[r²SCAN+rVV10] short-circuited CoSi₂/o-Hf₀.₅Zr₀.₅O₂/CoSi₂ heterostructure (polar Pca2_1 phase, Si-terminated electrodes, all layers (001)-oriented), 4 cation planes thick, ordered alloy, fluorite-type CoSi2 strained to fit the film, abrupt single-domain model, polarization counted from cubic fluorite, at the interface that the polarization points toward (remark: not checked against measurements; the electrode is strained by up to 5.1%): distance along the interface normal from the film's last cations to the 1st electrode layer = 2.31 Å, Δz_buckling (first electrode layer) = 0.07 Å, total Bader charge in the interface-side half of the electrode slab = 1.60 e/nm², mean Bader charge q_Bader of the film's outermost O = -1.49 e, signed distance from the film's outermost cation plane to its outermost oxygen atom (outward positive) = 0.62 Å
[r²SCAN+rVV10] a shorted capacitor of wurtzite Al0.67Sc0.33N (0001) between Hf-ended HfN(111) electrodes, 8 cation planes thick, ordered alloy with zigzag chains of the rarer cation, rock-salt HfN strained to fit the film, abrupt single-domain model, at the interface that the polarization points away from (remark: not checked against measurements): distance along the interface normal from the film's last cations to the 1st electrode layer = 2.61 Å, Δz_buckling (first electrode layer) = 0.06 Å, total Bader charge in the interface-side half of the electrode slab = 4.17 e/nm², mean Bader charge q_Bader of the film's outermost N = -2.14 e, signed distance from the film's outermost cation plane to its outermost nitrogen atom (outward positive) = 0.55 Å
[r²SCAN+rVV10] tetragonal PbTiO₃(001) film (space group P4mm) between two short-circuited RuO₂-terminated SrRuO₃(001) electrodes, 9 cation planes thick, ending in PbO, cubic perovskite SrRuO3 strained to fit the film, abrupt single-domain model, at the interface that the polarization points toward (remark: not checked against measurements): distance along the interface normal from the film's last cations to the 1st electrode layer = 1.90 Å, Δz_buckling (first electrode layer) = 0.04 Å, total Bader charge in the interface-side half of the electrode slab = -1.84 e/nm², mean Bader charge q_Bader of the film's outermost O = -1.17 e, signed distance from the film's outermost cation plane to its outermost oxygen atom (outward positive) = -0.13 Å
[r²SCAN+rVV10] polar tetragonal (P4mm) PbTiO₃(001) slab between the (001) faces of two short-circuited copper electrodes, 17 cation planes thick, ending in PbO, fcc Cu strained to fit the film, abrupt single-domain model, at the interface that the polarization points toward (remark: not checked against measurements; the electrode is strained by up to 8.7%): distance along the interface normal from the film's last cations to the 1st electrode layer = 2.47 Å, Δz_buckling (first electrode layer) = 0.20 Å, total Bader charge in the interface-side half of the electrode slab = -0.75 e/nm², mean Bader charge q_Bader of the film's outermost O = -1.19 e, signed distance from the film's outermost cation plane to its outermost oxygen atom (outward positive) = -0.34 Å
[r²SCAN+rVV10] a shorted capacitor of tetragonal (P4mm) PbTiO3 (001) between Pd(001) electrodes, 16 cation planes thick, ending in TiO2 below and PbO above, fcc Pd strained to fit the film, abrupt single-domain model, polarized away from the top interface, at the interface that the polarization points toward (remark: not checked against measurements): distance along the interface normal from the film's last cations to the 1st electrode layer = 2.05 Å, Δz_buckling (first electrode layer) = 0.00 Å, total Bader charge in the interface-side half of the electrode slab = -0.68 e/nm², mean Bader charge q_Bader of the film's outermost O = -1.18 e, signed distance from the film's outermost cation plane to its outermost oxygen atom (outward positive) = -0.19 Å
[r²SCAN+rVV10] W/o-Hf₀.₅Zr₀.₅O₂/W stack in short circuit ((001)-oriented Pca2_1 film, (110)-oriented metal), 8 cation planes thick, ordered alloy, bcc W strained to fit the film, abrupt single-domain model, polarization counted from cubic fluorite, with Al in place of all the outermost cations and 1/2 O removed for each outermost cation at its top interface, polarized away from the top interface, at the interface that the polarization points toward (remark: not checked against measurements): distance along the interface normal from the film's last cations to the 1st electrode layer = 2.58 Å, Δz_buckling (first electrode layer) = 0.33 Å, total Bader charge in the interface-side half of the electrode slab = 0.06 e/nm², mean Bader charge q_Bader of the film's outermost O = -1.26 e, signed distance from the film's outermost cation plane to its outermost oxygen atom (outward positive) = 0.93 Å
[r²SCAN+rVV10] wurtzite Al₀.₆₇Sc₀.₃₃N(0001) film sandwiched between Ta-terminated TaN(111) electrodes under short-circuit conditions, thickness: 8 cation planes, alloy ordering: zigzag chains of the minority cation, electrodes: B1 TaN strained to the film, model: abrupt, single-domain, interface: the one P points away from (remark: not checked against measurements; the electrode is strained by up to 5.4%): distance along the interface normal from the film's last cations to the 1st electrode layer = 2.53 Å, Δz_buckling (first electrode layer) = 0.03 Å, total Bader charge in the interface-side half of the electrode slab = 3.77 e/nm², mean Bader charge q_Bader of the film's outermost N = -2.09 e, signed distance from the film's outermost cation plane to its outermost nitrogen atom (outward positive) = 0.53 Å
[r²SCAN+rVV10] Au(111)/w-GaN(0001)/Au(111) capacitor in short circuit, 8 cation planes thick, fcc Au strained to fit the film, abrupt single-domain model, at the interface that the polarization points toward (remark: not checked against measurements): distance along the interface normal from the film's last cations to the 1st electrode layer = 2.39 Å, Δz_buckling (first electrode layer) = 0.15 Å, total Bader charge in the interface-side half of the electrode slab = -3.17 e/nm², mean Bader charge q_Bader of the film's outermost N = -1.57 e, signed distance from the film's outermost cation plane to its outermost nitrogen atom (outward positive) = -0.65 Å
[r²SCAN+rVV10] Cu(111)/w-Al₀.₇₅Sc₀.₂₅N(0001)/Cu(111) capacitor in short circuit, 8 cation planes thick, ordered alloy with zigzag chains of the rarer cation, fcc Cu strained to fit the film, abrupt single-domain model, at the interface that the polarization points toward (remark: not checked against measurements): distance along the interface normal from the film's last cations to the 1st electrode layer = 2.40 Å, Δz_buckling (first electrode layer) = 0.36 Å, total Bader charge in the interface-side half of the electrode slab = -4.72 e/nm², mean Bader charge q_Bader of the film's outermost N = -2.25 e, signed distance from the film's outermost cation plane to its outermost nitrogen atom (outward positive) = -0.50 Å
[r²SCAN+rVV10] tetragonal BaTiO₃(001) film (space group P4mm) between two short-circuited RuO₂-terminated SrRuO₃(001) electrodes, 25 cation planes thick, ending in BaO, cubic perovskite SrRuO3 strained to fit the film, abrupt single-domain model, at the interface that the polarization points away from (remark: not checked against measurements): distance along the interface normal from the film's last cations to the 1st electrode layer = 2.08 Å, Δz_buckling (first electrode layer) = 0.09 Å, total Bader charge in the interface-side half of the electrode slab = -1.01 e/nm², mean Bader charge q_Bader of the film's outermost O = -1.17 e, signed distance from the film's outermost cation plane to its outermost oxygen atom (outward positive) = 0.05 Å
[r²SCAN+rVV10] Hf₀.₅Zr₀.₅O₂(001) thin-film capacitor (polar Pca21 phase, LaO-terminated LaNiO₃(001) electrodes, short-circuited), 8 cation planes thick, ordered alloy, cubic perovskite LaNiO3 strained to fit the film, abrupt single-domain model, polarization counted from cubic fluorite, at the interface that the polarization points toward (remark: not checked against measurements; the electrode is strained by up to 6.2%; an electrode reconstructed): distance along the interface normal from the film's last cations to the 1st electrode layer = 1.92 Å, Δz_buckling (first electrode layer) = 1.39 Å, total Bader charge in the interface-side half of the electrode slab = -1.62 e/nm², mean Bader charge q_Bader of the film's outermost O = -1.35 e, signed distance from the film's outermost cation plane to its outermost oxygen atom (outward positive) = 0.88 Å
[r²SCAN+rVV10] wurtzite AlN(0001) film sandwiched between Si-terminated CoSi₂(001) electrodes under short-circuit conditions, 8 cation planes thick, fluorite-type CoSi2 strained to fit the film, abrupt single-domain model, at the interface that the polarization points away from (remark: not checked against measurements; an electrode reconstructed): distance along the interface normal from the film's last cations to the 1st electrode layer = 2.53 Å, Δz_buckling (first electrode layer) = 0.61 Å, total Bader charge in the interface-side half of the electrode slab = 6.43 e/nm², mean Bader charge q_Bader of the film's outermost N = -2.37 e, signed distance from the film's outermost cation plane to its outermost nitrogen atom (outward positive) = 0.67 Å
[r²SCAN+rVV10] polar tetragonal (P4mm) PbTiO₃(001) slab between the (001) faces of two short-circuited platinum electrodes, 17 cation planes thick, ending in PbO, fcc Pt strained to fit the film, abrupt single-domain model, with La in place of all the outermost cations at its top interface, polarized away from the top interface, at the interface that the polarization points away from (remark: not checked against measurements): distance along the interface normal from the film's last cations to the 1st electrode layer = 2.84 Å, Δz_buckling (first electrode layer) = 0.03 Å, total Bader charge in the interface-side half of the electrode slab = -1.47 e/nm², mean Bader charge q_Bader of the film's outermost O = -1.28 e, signed distance from the film's outermost cation plane to its outermost oxygen atom (outward positive) = 0.22 Å
[r²SCAN+rVV10] shorted metal/Al₀.₆₇Sc₀.₃₃N/metal structure ((0001)-oriented wurtzite film, Hf(0001) electrodes), 8 cation planes thick, ordered alloy with zigzag chains of the rarer cation, hcp Hf strained to fit the film, single domain, at the interface that the polarization points toward (remark: not checked against measurements; an interface reacted; the film reconstructed here): distance along the interface normal from the film's last cations to the 1st electrode layer = 2.33 Å, Δz_buckling (first electrode layer) = 0.10 Å, total Bader charge in the interface-side half of the electrode slab = 9.79 e/nm², mean Bader charge q_Bader of the film's outermost N = -2.14 e, signed distance from the film's outermost cation plane to its outermost nitrogen atom (outward positive) = 3.59 Å
[r²SCAN+rVV10] FE KNbO₃ (tetragonal, P4mm, (001) orientation) between the Co-terminated faces of two CoAl(001) electrodes shorted together, 17 cation planes thick, ending in KO, CsCl-type CoAl strained to fit the film, abrupt single-domain model, at the interface that the polarization points toward (remark: not checked against measurements): distance along the interface normal from the film's last cations to the 1st electrode layer = 2.26 Å, Δz_buckling (first electrode layer) = 0.24 Å, total Bader charge in the interface-side half of the electrode slab = 1.14 e/nm², mean Bader charge q_Bader of the film's outermost O = -1.17 e, signed distance from the film's outermost cation plane to its outermost oxygen atom (outward positive) = 0.21 Å
[r²SCAN+rVV10] Mo/o-Hf₀.₅Zr₀.₅O₂/Mo stack in short circuit ((001)-oriented Pca2_1 film, (110)-oriented metal), 8 cation planes thick, ordered alloy, bcc Mo strained to fit the film, abrupt single-domain model, polarization counted from cubic fluorite, with 1/6 O removed for each outermost cation at its top interface, polarized toward the top interface, at the interface that the polarization points away from (remark: not checked against measurements): distance along the interface normal from the film's last cations to the 1st electrode layer = 2.79 Å, Δz_buckling (first electrode layer) = 0.27 Å, total Bader charge in the interface-side half of the electrode slab = 3.06 e/nm², mean Bader charge q_Bader of the film's outermost O = -1.24 e, signed distance from the film's outermost cation plane to its outermost oxygen atom (outward positive) = 1.48 Å